First-principles data

crystal; space group; case; method; result
Ge1 O5 Te1 (1 0 0); No. 15; -; r²SCAN; surface energy γ 0.97 J/m²
In1 Se4 Ta1 Tl2; No. 121; -; r2SCAN+rVV10; ΔEf -0.63 eV/atom
pyrochlore Y2Mn2O7; -; -; r2SCAN+U; "ρ_calc 5.45 g/cm³; energy relative to competing phases -53 meV per atom"
H7 Mg6 Pt5; No. 12; -; r²SCAN; net magnetization 0.00 μB per atom
Re1 Ru1 Ta4; No. 65; -; r2SCAN, from the Fermi surface; ⟨ħω_p⟩ 4.94 eV
Li3 O1; No. 167; -; r²SCAN; net magnetization 0.00 μB per atom
Al1 La3 Po6; No. 36; temperature: 900, carriers: holes, doping: 19; r2SCAN's bands with HSE06's correction to the gap (with spin-orbit coupling); bandgap calculated with spin–orbit coupling (SOC) 0.93 eV
Be2 Co1 Ni1 (2 1 0); No. 123; no spin; r²SCAN; surface energy γ 3.17 J/m²
Cu1 Pd3 Zn5; No. 12; -; r²SCAN; K0 145 GPa
γ-MnS; P63mc; -; r2SCAN+rVV10; "highest longitudinal piezoelectric charge constant 6.6 pC/N; maximum longitudinal piezoelectric constant e33 0.29 C/m²; largest thin-film transverse piezoelectric coefficient e31,f 0.33 C/m²; hydrostatic piezoelectric strain constant 1.1 pC/N; algebraically smallest principal piezoelectric strain constant under a polar-axis field -5.2 pC/N; largest shear component of the piezoelectric tensor dij 9.8 pC/N"
SrHf(BO3)2; R-3; window: 850 1100; r²SCAN; "dominant Raman peak position (850–1100 cm⁻¹ window) 1000 cm^-1; scattering efficiency S of the strongest band at Raman shifts from 850 to 1100 cm⁻¹ 3.0 10⁻⁹ per cm and steradian; total Raman efficiency S_tot in the 850–1100 cm⁻¹ window without LO lines 3.0 10⁻⁹ per cm and steradian; area of the dominant Raman band in the 850–1100 cm⁻¹ window normalised to the whole-spectrum area 2 %; maximum zone-center phonon frequency without the nonanalytic correction 1254 cm^-1"
Cu4 Mg3 Mo1 O8; No. 166; -; r2SCAN+U; net magnetization 0.00 μB per atom
Mo4 N3 Ta1; No. 187; -; Meep, on r2SCAN; "polarization extinction ratio (PER) of the wire grid at 365 nm 42.3 dB; optical transmission through the wire-grid polarizer (WGP) at 365 nm 62 %"
S15 Ta13 Zn14; No. 115; -; r²SCAN; "ρ_calc 8.01 g/cm³; energy relative to competing phases 199 meV per atom; crystal binding energy relative to isolated atoms 4.56 eV/atom; density of states at the Fermi level 0.35 per eV per atom"
ordered Cd0.25Zn0.75Se (1 0 -1); No. 4; -; r2SCAN+rVV10; surface energy γ 0.48 J/m²
ZrCl2; P63/mmc; -; HSE06+D3; "dominant Raman peak frequency from the HSE06 hybrid functional 273 cm^-1; HSE06 differential Raman cross section per unit volume of the most intense peak above 50 cm⁻¹ 3775.6 10⁻⁹ per cm and steradian; HSE06 differential Raman cross section per unit volume summed over all non-LO lines above 50 cm⁻¹ 5383.4 10⁻⁹ per cm and steradian; integrated intensity of the strongest Raman mode normalized to the total spectral area, calculated with HSE06 70 %; highest Γ-point phonon frequency without LO–TO splitting (HSE06) 375 cm^-1"
Al18 N17 Sc1; No. 156; -; r²SCAN; volume per atom 11.0 Å³/atom
As4 Ca1 Ga4 La2 O2; No. 164; temperature: 300; Boltzmann equation in PET-MAD, on a structure that the potential relaxed and DFT didn't; "coherence fraction κC/κL at 300 K (MLIP, BTE) 2.84 %; MLIP-BTE ratio of four-phonon to total scattering for heat-conducting modes at T = 300 K 4.6 %; phonon mean free path at 50% cumulative lattice thermal conductivity at 300 K (BTE, machine-learning potential) 35.1 nm; MLIP lattice thermal conductivity in the a direction at 300 K from the phonon BTE 7.92 W m⁻¹ K⁻¹; MLIP-based phonon thermal conductivity in the b direction at 300 K from Boltzmann transport theory 7.92 W m⁻¹ K⁻¹; MLIP-based BTE lattice thermal conductivity along c at 300 K 4.54 W m⁻¹ K⁻¹"
Cu1 O2 Pd1; No. 47; -; HSE06; net magnetization 0.00 μB per atom
S2 Sc3 Se1; No. 70; -; r2SCAN with the coupling to phonons; electronic specific heat coefficient γ calculated with r2SCAN 12.21 mJ/(mol K²)
Bi1 Sb1 Te3; No. 160; temperature: 600, bands: hse06, carriers: holes, doping: 19; r2SCAN's bands fitted to HSE06's (with spin-orbit coupling); E_CBM − E_VBM of the bands used (HSE06+SOC) 0.06 eV
O8 Pb1 Sn3 (1 1 2); No. 21; -; r2SCAN+rVV10; surface energy γ 1.29 J/m²
As2Te2Se; R-3m; -; HSE06+D3; ΔEf -0.05 eV/atom
Be1 S3 Si1; No. 20; -; r²SCAN; "ρ_calc 2.43 g/cm³; energy relative to competing phases 54 meV per atom; crystal binding energy relative to isolated atoms 4.36 eV/atom"